Calculated properties

We ran PET-OMat-S (machine-learned potential) on NaCuS in P-6m2 and found that its elastic constant C44 is 13.96 GPa, its isotropic Poisson ratio (VRH) is 0.281, its longitudinal wave velocity of the polycrystalline aggregate is 4.947 km s⁻¹, its speed of sound (shear waves, polycrystal) is 2.729 km s⁻¹ and its Debye characteristic temperature from elastic data is 342.7 K.

When tetragonal Hf₂NbC₂N in I4mm is calculated with PET-OMAD-S (machine-learned potential), the elastic constant C44 is 127.6 GPa, the isotropic Poisson ratio (VRH) is 0.231, the longitudinal wave velocity of the polycrystalline aggregate is 6.338 km s⁻¹, the speed of sound (shear waves, polycrystal) is 3.749 km s⁻¹ and the Debye characteristic temperature from elastic data is 547.0 K.

We ran MACE-MPA-0 (machine-learned potential) on trigonal Nb₄W₂Mo₃ in P-3m1 and found that its elastic constant C44 is 122.0 GPa, its isotropic Poisson ratio (VRH) is 0.355, its longitudinal wave velocity of the polycrystalline aggregate is 5.875 km s⁻¹, its speed of sound (shear waves, polycrystal) is 2.785 km s⁻¹ and its Debye characteristic temperature from elastic data is 364.1 K.

We ran PET-OMat-S (machine-learned potential) on tetragonal Zr₂PtSi₂ in P4/mbm and found that its elastic constant C44 is 108.7 GPa, its isotropic Poisson ratio (VRH) is 0.283, its longitudinal wave velocity of the polycrystalline aggregate is 5.573 km s⁻¹, its speed of sound (shear waves, polycrystal) is 3.066 km s⁻¹ and its Debye characteristic temperature from elastic data is 395.9 K.

When trigonal SrNi₂Sb₂ in P-3m1 is calculated with PET-OMat-S (machine-learned potential), the elastic constant C44 is 10.29 GPa, the isotropic Poisson ratio (VRH) is 0.367, the longitudinal wave velocity of the polycrystalline aggregate is 3.714 km s⁻¹, the speed of sound (shear waves, polycrystal) is 1.700 km s⁻¹ and the Debye characteristic temperature from elastic data is 198.3 K.

When MgGeO3 (R-3) is measured, the longitudinal speed of sound is 7.97 km/s (ilmenite structure, polycrystal) and the transverse speed of sound is 4.21 km/s (ilmenite structure, polycrystal). We ran DFT-PBEsol on ilmenite-type MgGeO₃ in R-3 and found that its elastic constant C44 is 85.60 GPa, its Γ-point frequency of the computational cell's topmost phonon branch is 686.4 cm^-1, its isotropic Poisson ratio (VRH) is 0.264, its longitudinal wave velocity of the polycrystalline aggregate is 7.946 km s⁻¹, its speed of sound (shear waves, polycrystal) is 4.502 km s⁻¹ and its Debye characteristic temperature from elastic data is 697.0 K.

When cubic ScAgNiSn in F-43m is calculated with DFT-HSE06, the elastic constant C44 is 60.63 GPa and the isotropic Poisson ratio (VRH) is 0.373.

When In4Al2AsSb5 in P3m1 is calculated with DFT-PBEsol, the elastic constant C44 is 20.77 GPa, the isotropic Poisson ratio (VRH) is 0.292, the Vickers hardness predicted by an empirical model is 3.462 GPa, the longitudinal wave velocity of the polycrystalline aggregate is 3.865 km s⁻¹, the speed of sound (shear waves, polycrystal) is 2.094 km s⁻¹ and the Debye characteristic temperature from elastic data is 219.9 K.

When trigonal BeCd₂Se₃ in P3m1 is calculated with PET-OMat-S+D3(BJ) (machine-learned potential), the elastic constant C44 is 16.50 GPa, the isotropic Poisson ratio (VRH) is 0.351, the longitudinal wave velocity of the polycrystalline aggregate is 3.842 km s⁻¹, the speed of sound (shear waves, polycrystal) is 1.841 km s⁻¹ and the Debye characteristic temperature from elastic data is 212.4 K.

We ran PET-MAD-S 1.6 (machine-learned potential) on hexagonal Ti₄GaGe in P-6m2 and found that its elastic constant C44 is 56.72 GPa, its isotropic Poisson ratio (VRH) is 0.285, its longitudinal wave velocity of the polycrystalline aggregate is 5.989 km s⁻¹, its speed of sound (shear waves, polycrystal) is 3.282 km s⁻¹ and its Debye characteristic temperature from elastic data is 434.1 K.

When CrPt5 in P-62m is calculated with SevenNet-l3i5 (machine-learned potential) (remark: not the ground state), the elastic constant C44 is 46.30 GPa, the isotropic Poisson ratio (VRH) is 0.383, the longitudinal wave velocity of the polycrystalline aggregate is 3.885 km s⁻¹, the speed of sound (shear waves, polycrystal) is 1.695 km s⁻¹ and the Debye characteristic temperature from elastic data is 229.7 K.

When hexagonal HfZrSnC in P-6m2 is calculated with PET-OMAD-S (machine-learned potential), the elastic constant C44 is 83.20 GPa, the isotropic Poisson ratio (VRH) is 0.245, the longitudinal wave velocity of the polycrystalline aggregate is 4.925 km s⁻¹, the speed of sound (shear waves, polycrystal) is 2.863 km s⁻¹ and the Debye characteristic temperature from elastic data is 365.9 K.

When rhombohedral Ta₂Ti₂C₃ in R3m is calculated with PET-MAD-S 1.6 (machine-learned potential) (remark: doubtful: the cell is unstable against strain in DFT), the elastic constant C44 is 70.04 GPa, the isotropic Poisson ratio (VRH) is 0.286, the longitudinal wave velocity of the polycrystalline aggregate is 5.969 km s⁻¹, the speed of sound (shear waves, polycrystal) is 3.269 km s⁻¹ and the Debye characteristic temperature from elastic data is 474.9 K.

When hexagonal YRuGa in P-6m2 is calculated with PET-OMAD-S (machine-learned potential), the elastic constant C44 is 43.82 GPa, the isotropic Poisson ratio (VRH) is 0.350, the longitudinal wave velocity of the polycrystalline aggregate is 4.527 km s⁻¹, the speed of sound (shear waves, polycrystal) is 2.172 km s⁻¹ and the Debye characteristic temperature from elastic data is 272.7 K.

We ran PET-OMat-S (machine-learned potential) on tetragonal CaIrNiSi₂ in I-4m2 and found that its elastic constant C44 is 78.75 GPa, its isotropic Poisson ratio (VRH) is 0.269, its longitudinal wave velocity of the polycrystalline aggregate is 5.355 km s⁻¹, its speed of sound (shear waves, polycrystal) is 3.011 km s⁻¹ and its Debye characteristic temperature from elastic data is 394.8 K.

We ran MACE-MPA-0 (machine-learned potential) on trigonal Y₃AuZn₂ in P-3m1 and found that its elastic constant C44 is 28.43 GPa, its isotropic Poisson ratio (VRH) is 0.292, its longitudinal wave velocity of the polycrystalline aggregate is 3.862 km s⁻¹, its speed of sound (shear waves, polycrystal) is 2.093 km s⁻¹ and its Debye characteristic temperature from elastic data is 243.8 K.

When Li2BaTiO4 in I-42m is calculated with MACE-MPA-0 (machine-learned potential), the elastic constant C44 is 27.31 GPa, the isotropic Poisson ratio (VRH) is 0.302, the longitudinal wave velocity of the polycrystalline aggregate is 5.370 km s⁻¹, the speed of sound (shear waves, polycrystal) is 2.859 km s⁻¹ and the Debye characteristic temperature from elastic data is 396.9 K.

When Hg5S2Te3 in R3m is calculated with Stillinger-Weber (force field), the elastic constant C44 is 15.28 GPa, the isotropic Poisson ratio (VRH) is 0.353, the longitudinal wave velocity of the polycrystalline aggregate is 2.968 km s⁻¹, the speed of sound (shear waves, polycrystal) is 1.414 km s⁻¹ and the Debye characteristic temperature from elastic data is 152.6 K.

When cubic Ti₂RuRh in Fm-3m is calculated with DFT-r2SCAN, the elastic constant C44 is 80.69 GPa, the isotropic Poisson ratio (VRH) is 0.355, the longitudinal wave velocity of the polycrystalline aggregate is 6.033 km s⁻¹, the speed of sound (shear waves, polycrystal) is 2.864 km s⁻¹ and the Debye characteristic temperature from elastic data is 392.6 K.

We ran DFT-HSE06 on ZrAgZn2 in Fm-3m and found that its elastic constant C44 is 59.81 GPa, its isotropic Poisson ratio (VRH) is 0.314, its longitudinal wave velocity of the polycrystalline aggregate is 4.511 km s⁻¹, its speed of sound (shear waves, polycrystal) is 2.349 km s⁻¹ and its Debye characteristic temperature from elastic data is 304.9 K.

We ran MACE-MPA-0 (machine-learned potential) on tetragonal Ba₁₀LaEu in I4/mmm and found that its elastic constant C44 is 10.54 GPa, its isotropic Poisson ratio (VRH) is 0.322, its longitudinal wave velocity of the polycrystalline aggregate is 2.238 km s⁻¹, its speed of sound (shear waves, polycrystal) is 1.146 km s⁻¹ and its Debye characteristic temperature from elastic data is 98.89 K.

We ran PET-OMat-S (machine-learned potential) on trigonal Hf₂WC₃ in P-3m1 and found that its elastic constant C44 is 210.8 GPa, its isotropic Poisson ratio (VRH) is 0.223, its longitudinal wave velocity of the polycrystalline aggregate is 6.175 km s⁻¹, its speed of sound (shear waves, polycrystal) is 3.685 km s⁻¹ and its Debye characteristic temperature from elastic data is 534.6 K.

We ran PET-OMat-S (machine-learned potential) on Ga2Al5As2Sb5 in R3m and found that its elastic constant C44 is 26.78 GPa, its isotropic Poisson ratio (VRH) is 0.253, its Vickers hardness predicted by an empirical model is 4.591 GPa, its longitudinal wave velocity of the polycrystalline aggregate is 4.600 km s⁻¹, its speed of sound (shear waves, polycrystal) is 2.646 km s⁻¹ and its Debye characteristic temperature from elastic data is 287.4 K.

When tetragonal Pt₄Pd₆LiNi in I4/mmm is calculated with MACE-MPA-0 (machine-learned potential), the elastic constant C44 is 82.38 GPa, the isotropic Poisson ratio (VRH) is 0.344, the longitudinal wave velocity of the polycrystalline aggregate is 4.216 km s⁻¹, the speed of sound (shear waves, polycrystal) is 2.058 km s⁻¹ and the Debye characteristic temperature from elastic data is 280.3 K.